Compound; Space group; Case; Functional; Remark; Result
hydroxylated α-quartz SiO2(0001) (9.7 geminal silanols/nm²); -; ordered monolayer of the silanetriol C8H20O3Si (O-H* + R-Si(OH)3 → O-Si(OH)2R* + H2O, R = octyl), 3.25 molecules per nm², 2 per cell; rev-vdW-DF2; "this kind of calculation missed its lab check; such tilts were far too large; the silanes aren't cross-linked"; average angle between the molecular tails and the surface normal 33.5 deg
wurtzite AlN; -; vacancy–Mg complex (V_Al–Mg_Al), in the lowest form on its migration path; DFT-PBEsol; "the pair may not be bound; a rival form or path lies close; not checked against measurements"; "lowest principal elastic dipole moment at charge -4 and EF = Ev (positive sign: defect expands the lattice) -13.0 eV; second-largest principal value of the elastic dipole tensor Pij at q = -4 with the Fermi level at the valence band edge (positive sign for expansion) 33.0 eV; maximum eigenvalue of the elastic dipole tensor Pij for q = -4 and EF = E_VBM (positive = expansive) 33.7 eV"
gas-phase reaction Ni(dmamp)2 + H2 → NiH(dmamp) + Hdmamp; -; dmamp: 1-dimethylamino-2-methyl-2-propoxo; transition-state theory on PBE0-D3(BJ); "not checked against measurements; the saddle lies below the separated products; a ground state's spin is unsure; the products need a change of spin; oxidative addition wasn't searched"; "log10(k′/s⁻¹), with k′ the pseudo-first-order rate constant at 100 Pa co-reactant and 200 °C -7.7; log10(k′/s⁻¹), with k′ the pseudo-first-order rate constant at 100 Pa co-reactant and 300 °C -5.6; log10(k′/s⁻¹), with k′ the pseudo-first-order rate constant at 100 Pa co-reactant and 400 °C -4.1"
atomic N adsorbed on fluorinated bixbyite Y2O3(111), with 3.1 bridging F per nm²; -; coverage 0.52 per nm²; RPBE-D3//r2SCAN+rVV10; "not checked against measurements; a bond of the surface opens"; "adsorption energy, negative when adsorption is favourable -1.90 eV; E(adsorbate/surface) − E(surface) − ½E(N2) 3.16 eV"
aqueous [Hf(C2H3O2)(OH)4(H2O)]⁻ ion; -; "octahedral, singlet, ligand bound by 1 carboxyl O; ligand, in any protonation state: acetate"; B3LYP-D4/C-PCM with 12 explicit outer waters; -; "mean hafnium–carboxyl oxygen bond length 2.200 Å; average hafnium–hydroxide bond distance 2.063 Å; mean Hf–O(H2O) bond length 2.322 Å; no. of H-bonds donated to outer H₂O 4; nHB accepted from outer-shell waters 8"
interstitial C at the coincidence interface of tetragonal MoSi2(110) with Si-terminated 3C-SiC(111); -; one solute atom per 0.71 nm², matched at 4:9 surface cells, rotated by 0.1°, SiC strained by -2% and -2.3%; DFT-PBEsol; "the same calculation in r2SCAN missed its lab check; an idealized interface, with no sites tried inside the SiC"; solute-induced change in the work of separation per solute atom in the Rice-Wang model, solute on the MoSi2 side after fracture (negative = embrittling) 0.30 eV
cubic magnesium oxide (MgO); Fm-3m, No. 225; N–F complex (N_O–F_O), in its lowest form at each charge; DD-r2SCAN; not checked against measurements; "minimum principal component of the elastic dipole tensor for q = 0 (positive = expansive) 5.5 eV; second-largest principal component of the elastic dipole tensor for charge state 0 (positive if the defect expands the lattice) 5.7 eV; largest principal value of the elastic dipole tensor in charge state 0 (positive for lattice expansion) 6.1 eV"
Al3Sc; Pm-3m; Cr migration by the vacancy mechanism, on Al's site, paired with a vacancy of Al; DFT-r2SCAN; -; "Bader atomic charge of chromium in the transition-state configuration -0.12 e; Cr magnetic moment at the saddle point 3.83 Bohr magnetons; relaxation volume at the saddle point 3.2 Å3; minimum Cr-Al distance at the transition state 2.55 Å; minimum Cr-Sc distance at the transition state 2.79 Å"
AlEt3 adsorbed on hydroxylated monoclinic ZrO2(-111), with 4.5 bridging OH per nm²; -; coverage 0.75 per nm², intact; RPBE-D3//r2SCAN+rVV10; "not checked against measurements; counts from the monomer, though the vapour can be largely dimers; a bond of the surface opens"; adsorption energy, negative when adsorption is favourable -1.92 eV
CH3C(O)CHCCH2 adsorbed on Mo(321); -; -; detailed balance with unit sticking on RPBE//rev-vdW-DF2; the same calculation in rev-vdW-DF2 missed its lab check on binding energies; "log10(kd/s⁻¹) for desorption at 200 °C -10.7; log10(kd/s⁻¹) for desorption at 300 °C -5.3; log10(kd/s⁻¹) for desorption at 400 °C -1.6"
β-Si3N4; P63/m, No. 176; migration of the O interstitial, path: the lowest for long-range travel along one line, charge 0; DFT-HSE06; not checked against measurements; "E_mig 1.35 eV; activation volume for migration (positive when the barrier increases with pressure) 1.9 Å3; dE_m/dε for in-plane biaxial strain, (001) plane (ε > 0 in tension) -30 meV/%; min. dE_m/dε over orientations (uniaxial stress ∥ [100], tensile ε > 0) -38 meV/%; maximum strain derivative of the migration barrier over orientations, uniaxial stress along [100] (tensile strain positive) 38 meV/%"
gas-phase dissociative ionization e⁻ + TiCl3(OiPr) → TiCl3 + OiPr⁺ (rearranged) + 2 e⁻; -; -; B2GP-PLYP-D3(BJ)//ωB97X-D3(BJ); not checked against measurements; thermochemical reaction threshold ΔE(0 K) 10.04 eV
GaN (0001) face covered with adsorbed hydrogen; -; "reaction GaCl3(g) + H* → GaCl2* + HCl(g) (exchange with a surface group; the molecule's Cl atom bonds to the surface group's H atom, and the rest of the molecule stays on the surface) at a surface Ga atom, H on three top atoms in four, 1.05 nm² cell"; transition-state theory on ωB97M-V//r2SCAN+rVV10; "not checked against measurements; a lower path may exist"; "log₁₀ of the rate of crossing the barrier from the gas, per free site, in s⁻¹, at p = 1 Torr and T = 700 °C 0.0; log₁₀ of the rate of crossing the barrier from the gas, per free site, in s⁻¹, at p = 1 Torr and T = 900 °C 0.4; log₁₀ of the rate of crossing the barrier from the gas, per free site, in s⁻¹, at p = 1 Torr and T = 1100 °C 0.7; log k (base 10, s⁻¹) referenced to the adsorbed state, T = 700 °C 3.5; log k (base 10, s⁻¹) referenced to the adsorbed state, T = 900 °C 5.2; log k (base 10, s⁻¹) referenced to the adsorbed state, T = 1100 °C 6.4"
gas-phase dissociative electron attachment e⁻ + Ti(CF3)(OMe)3 → Ti(CF3)(OMe)2⁻ (rearranged) + OCH3; -; -; ωB97M-V//ωB97X-D3(BJ); "not checked against measurements; spin-contaminated"; thermochemical reaction threshold ΔE(0 K) 1.53 eV
tetragonal zirconium nickel silicide (ZrNi2Si2); I4/mmm, No. 139; -; DFT-HSE06; not checked against measurements; "resistivity–mean free path product for transport along a, constant-λ approximation 11.9 ×10⁻¹⁶ Ω m²; ρ₀λ product along c (constant mean free path approximation) 7.22 ×10⁻¹⁶ Ω m²; orientation-averaged ρ₀λ figure of merit in the constant-mean-free-path approximation 9.77 ×10⁻¹⁶ Ω m²"
cubic Li-Au-Ga compound Li2AuGa; F-43m, No. 216; averaged over orientations, single crystal with fully diffuse surfaces; r2SCAN + a Boltzmann size-effect model; "not checked against measurements; its bulk resistivity comes from a calculation that missed its lab check"; "295 K resistivity of a 5 nm-thick film 16.8 μΩ·cm; 295 K resistivity of a 10 nm-thick film 12.7 μΩ·cm; 295 K resistivity of a 20 nm-thick film 10.6 μΩ·cm; 295 K resistivity of a 50 nm-thick film 9.27 μΩ·cm"
CH2NH(a) → CH2N(a) + H(a) on the Si-terminated (111) face of NiSi2; -; -; r2SCAN+rVV10//rev-vdW-DF2; the same calculation in rev-vdW-DF2 missed its lab check; "Ea from the adsorbed reactant 1.10 eV; ETS − E(gas-phase reactant) -0.47 eV"
cubic titanium nitride (TiN); Fm-3m, No. 225; free-standing 0.98 nm diameter [110] nanowire, 24 atoms per repeat, as Ti12N12; RPBE on rescaled r2SCAN geometries; a lower magnetic state may have been missed; density of states at the Fermi level 0.325 states/(eV atom)
pair of neutral C and Cr atoms in vacuum; -; lowest electronic state found, relative to the separate atoms; scalar-relativistic Hartree-Fock; not checked against measurements; "interaction energy at a separation of 0.1 Å 10420.6 eV; interaction energy at a separation of 0.125 Å 7295.0 eV; interaction energy at a separation of 0.15 Å 5351.6 eV; interaction energy at a separation of 0.2 Å 3107.9 eV; interaction energy at a separation of 0.25 Å 1928.7 eV; interaction energy at a separation of 0.3 Å 1267.2 eV"
cubic Os-Al compound OsAl; Pm-3m, No. 221; Al interstitial, Al-Al dumbbell on Al's site, oriented about ⟨110⟩; RPBE + dilute-defect thermodynamics; "not checked against measurements; uses lower magnetic states in which it wasn't relaxed"; "effective defect formation energy E_f,eff from the local Arrhenius slope of concentration at 300 °C, stoichiometric compound 5.52 eV; apparent activation energy of defect formation at 300 °C for a 0.2 at.% Al excess 5.00 eV; apparent activation energy of defect formation at 300 °C for a 0.2 at.% Os excess 6.03 eV"
Ru; P63/mmc; solute Ag on the (0001) surface, unreconstructed, with the B step (close-packed, with a triangular microfacet), on the vicinal (01-19) surface with terraces 10.5 Å wide on average, between A and B steps in turn, one Ag per 8.1 Å of step, with Ag in place of a step-edge Ru atom; DFT-PBEsol; converged only to about 0.04 eV; work function change relative to the clean surface -0.01 eV
O2 adsorbed on Si-terminated ZrSi2(021) (axes c < a < b); -; -; detailed balance with unit sticking on RPBE//rev-vdW-DF2; "the same calculation in rev-vdW-DF2 missed its lab check on binding energies; some starts fell apart, so it may be short-lived"; "log10(kd/s⁻¹) for desorption at 200 °C -6.6; log10(kd/s⁻¹) for desorption at 300 °C -2.6; log10(kd/s⁻¹) for desorption at 400 °C 0.1"
bare CoSi2(111), ending in a Si-Co-Si trilayer; -; C atom (bonded to O and Co) of intact adsorbed CoCp(CO)2, coverage 0.91 per nm²; r2SCAN ΔSCF on r2SCAN+rVV10 geometries; "not checked against measurements; partly dissociated, with a bond stretched by over 18%"; "C 1s BE shift with respect to C bonded to O and Co in CoCp(CO)2 vapor, with the adsorbate-free surface's WF added -0.95 eV; initial-state part of the C 1s shift (relative to C bonded to O and Co in gaseous CoCp(CO)2, after adding the adsorbate-free surface's work function) 1.55 eV; final-state (screening) part of the C 1s shift (relative to C bonded to O and Co in gaseous CoCp(CO)2, after adding the adsorbate-free surface's work function) -2.50 eV"
amorphous InGaZnO4 of low density (4.75 g/cm³); -; "O atom (bonded to 2 In, 1 Ga and 1 Zn; 2.51 Å from the defect) at interstitial H (charge -1; as H on metal; nearest metals In at 1.9 Å, In at 2.1 Å, In at 2.8 Å, In at 2.8 Å and Zn at 2.9 Å)"; HSE06 on r2SCAN geometries; "such values missed their lab check; a learned potential made the glass; the structure isn't a minimum in HSE06; usually not the lowest form at this charge"; ¹⁷O C_Q 3.06 MHz